compound	space group	functional	result	measured
defect zinc-blende Si3P4	-	DFT-r2SCAN	density 2.63 g/cm³; energy above competing phases 31 meV/atom; cohesive energy 4.08 eV/atom	-
KNdCdTe3	Cmcm, #63	DFT-r2SCAN	density 5.16 g/cm³; energy above competing phases 24 meV/atom	-
CsCl-type CoAl	-	optB88-vdW	density 6.20 g/cm³; energy above competing phases -93 meV/atom; states at Fermi level 0.38 per eV per atom	density = 6.04 g/cm³
3R-NbS2	-	rev-vdW-DF2	density 4.51 g/cm³; energy above competing phases 10 meV/atom; states at Fermi level 0.94 per eV per atom	density = 4.4 g/cm³ (rhombohedral, 298 K)
π-GdBO3	C2/c, #15	DFT-r2SCAN	density 6.34 g/cm³; energy above competing phases -75 meV/atom; cohesive energy 7.03 eV/atom	-
NaErTi2O6	Pmc21	r2SCAN+rVV10	density 5.86 g/cm³; energy above competing phases -41 meV/atom	-
YCdPb	P-62m, #189	DFT-r2SCAN	density 8.49 g/cm³; energy above competing phases 110 meV/atom; cohesive energy 3.06 eV/atom; states at Fermi level 0.79 per eV per atom	-
Y4Ga2O	P21/m, #11	DFT-r2SCAN	density 4.97 g/cm³; energy above competing phases 60 meV/atom; cohesive energy 4.90 eV/atom; states at Fermi level 0.33 per eV per atom	-
TiGe2O6	P42/mnm, #136	r2SCAN+U	density 5.50 g/cm³; energy above competing phases 29 meV/atom	-
Y2Ni3	Cmce	DFT-r2SCAN	density 6.79 g/cm³; energy above competing phases 13 meV/atom; cohesive energy 4.80 eV/atom; states at Fermi level 0.64 per eV per atom	-
In2(CN2)3	R-3c, #167	r2SCAN+rVV10	density 3.80 g/cm³; energy above competing phases 1 meV/atom; cohesive energy 5.27 eV/atom	-
Hf3ZrN2	C2/m	DFT-r2SCAN	density 11.54 g/cm³; energy above competing phases 10 meV/atom; cohesive energy 7.13 eV/atom; states at Fermi level 0.74 per eV per atom	-